Simulation summary

PBEsol on HSE06 geometries predicts that a Cu_Si center in 4H-SiC (4H polytype, charge +1, spin 1, on the hexagonal site of Si, about C1 symmetry, nucleus: Si with 4 C at 1.86 to 1.89 Å, 1.86 Å from the atom with the most spin) (remark: rough, as it's sensitive to the k-mesh; the isotropic part lacks core polarization) has a ²⁹Si Fermi contact term of 5.31 MHz and a ²⁹Si anisotropic HFCC A_aniso (A∥ = A_iso + 2A_aniso) of -0.58 MHz. DD-PBE0 on HSE06 geometries gives Ag on Si's site next to interstitial H in diamond cubic Si (Fd-3m) (charge -1, spin 1/2, about Cs symmetry, nucleus: Si with 4 Si at 2.35 to 2.36 Å, 3.8 Å from the atom with the most spin, mean of 2 alike, the lower in axial coupling's size of 2 such) (remark: not fully relaxed; the isotropic part lacks core polarization) a ²⁹Si Fermi contact term of -12.1 MHz and a ²⁹Si anisotropic HFCC A_aniso (A∥ = A_iso + 2A_aniso) of -2.02 MHz. HSE06 predicts that an Os_Si center in low quartz (SiO2) (charge +1, spin 1/2, about C2 symmetry, nucleus: Si with 4 O at 1.59 to 1.67 Å, 3.18 Å from the atom with the most spin, mean of 2 alike) (remark: the isotropic part lacks core polarization) has a ²⁹Si Fermi contact term of -0.46 MHz and a ²⁹Si anisotropic HFCC A_aniso (A∥ = A_iso + 2A_aniso) of -0.61 MHz. PBEsol on HSE06 geometries predicts that the O_i–Al_Si center in beta-Si3N4 (charge 0, spin 1/2, about C1 symmetry, nucleus: Si with 4 N at 1.73 to 1.74 Å, 3.29 Å from the atom with the most spin) (remark: the isotropic part lacks core polarization) has a ²⁹Si Fermi contact term of 10.9 MHz and a ²⁹Si anisotropic HFCC A_aniso (A∥ = A_iso + 2A_aniso) of -0.53 MHz.